Simulation summary

Σ21 (541)[-111] symmetric tilt grain boundary in fcc Al
functional: r2SCAN
shortest Al-Al distance: 2.58 Å